Calculated properties

Within PET-MAD-S 1.6 (machine-learned potential), In3Al3P3Sb2As [#38] is found to have an E_form of -0.40 eV atom⁻¹.

Within PBE+U, EuFe4Al8 [#139] is found to have an E_form of -0.33 eV atom⁻¹.